Computed values

Formula, Space group, Case, lab value, Method, Remark, Result
Y3CuZn2, "P4/mmm, no. 123", "(101) face, d_slab = 13.2 Å", -, GGA-PBEsol, -, WF 3.4 eV
Fe5Ge3, "Im-3m, no. 229", -, "Fe5Ge3 (B8_2, P63/mmc): saturation moment per atom 1 μB (0 K)", mBEEF, -, magnetic moment 1.2 μ_B/atom
Ti6InGaO2, "Amm2, no. 38", -, -, SG4, doubtful: it includes the strain energy of another functional's geometry, energy relative to the composition-weighted average of Ti3GaO and Ti3InO in their Cmcm forms 9.158 meV per atom
CaGa2Sn, "Pnma, no. 62", "(001) face, d_slab = 11.3 Å", -, r2SCAN+D3(BJ), -, WF 4.2 eV
Pd8SnAs2, "P-1, no. 2", "(100) face, d_slab = 8.9 Å", -, HSE, -, density of states within about 0.2 eV of the Fermi energy 0.303 states/eV per atom
PdAu2Sn3, "R-3c, no. 167", "Ni dopant on a Pd site (Ni_Pd), 1 out of 4", -, PET-OMat-S (machine-learned potential), -, ΔE_sub 0.8 eV
Cd4HgSeTe4, Cm, "neutral Cd vacancy (next to 1 Se and 3 Te), 30-atom cell, from the pure elements", -, LDA, doubtful: it includes the strain energy of another functional's geometry, ΔEf 2.7 eV
Ti3C2O, "C2/m, no. 12", "(010) face, d_slab = 9.1 Å", -, HSE, -, WF 3.1 eV
RbNaCuP, "P2_1/m, no. 11", -, -, GGA-PBEsol, -, formation energy per atom -0.3 eV per atom
CaIrO3, Cmcm, "Ga substituting for Ir, 1 in 6", -, r²SCAN, -, cell parameter a 3.140 angstrom; length of lattice vector b 9.798 angstrom; c 7.276 angstrom; ⟨d⟩ from the doped site to its 6 NNs 2.001 angstrom; change in average atomic volume -0.601 %
TiMnCoSn, "F-43m, no. 216", "neutral Mn antisite on the Ti site (Mn_Ti), 32 atoms per supercell", -, r²SCAN, "doubtful: the moment doesn't fit the electron count, so bands are partly filled on this k-mesh", theoretical HOMO-LUMO gap 0.000 eV
Cr3WMo2C6, "P3m1, no. 156", "Mn dopant on a Cr site (Mn_Cr) (site 2 of 3), 16.7% Mn substitution", -, HSE, -, density of states within about 0.4 eV of the Fermi energy 0.208 states/eV per atom
Sc2W2C3, "C2/m, no. 12", "(001) face, d_slab = 10.3 Å", -, PET-OMAD-S (machine-learned potential), -, surface formation energy 2.1 J m-2
TiSSe, -, isolated sheet, -, GGA-PBEsol, -, WF 5.5 eV
HfZr2MoC4, "R3m, no. 160", "neutral Zr antisite on the Hf site (Zr_Hf), 32 atoms per supercell", -, optB86b-vdW, "doubtful: the cells may differ in a second way, such as a distortion that only some of them made, so their differences needn't come from the stated change", density of states within about 0.4 eV of the Fermi energy 0.273 states/eV per atom
Nb2VRu6Zn3, "Immm, no. 71", -, -, r2SCAN+SOC, -, density of states within about 0.4 eV of the Fermi energy 0.782 states/eV per atom; energy relative to the composition-weighted average of NbRu2Zn and VRu2Zn in their Fm-3m forms 3.516 meV per atom
spinel CdIn2O4, Fd-3m, "neutral Ti interstitial, 28-atom cell, from the pure elements", -, r²SCAN, doubtful: it includes the strain energy of another functional's geometry, ΔEf 1.2 eV
strontium hexafluorogermanate (SrGeF6), "R-3, no. 148", "neutral F interstitial (F_i), 32 atoms per supercell", -, GGA-PBEsol, -, total spin magnetic moment of the cell 1 μB; largest local spin magnetic moment μ_spin 0.593 μB
GeSi3C3Sn, "P1, no. 1", "As dopant on a C site (As_C) (site 6 of 6), 1 out of 12", -, r²SCAN, -, density of states within about 0.4 eV of the Fermi energy 0.132 states/eV per atom
RuCo6, "R-3, no. 148", "(10-11) face, d_slab = 4.1 Å", -, GAM, -, WF 4.1 eV
Mg2Y3Au3In, "Amm2, no. 38", "(010) face, d_slab = 6.5 Å", -, r²SCAN, -, density of states within about 0.2 eV of the Fermi energy 0.959 states/eV per atom
Ag2In2Sn, "P4/mbm, no. 127", "(100) face, d_slab = 8.2 Å", -, HSE, -, WF 4.2 eV
Sc4IrBi2, "I4/mcm, no. 140", "(101) face, d_slab = 12.3 Å", -, GGA-PBEsol, -, WF 3.7 eV
TiMnRuAl, F-43m, -, -, GGA-PBEsol, -, cell parameter a 5.973 angstrom; density ρ 7.195 g/cc; mean distance to the closest neighbouring atom 2.586 angstrom; closest atom–atom distance 2.586 angstrom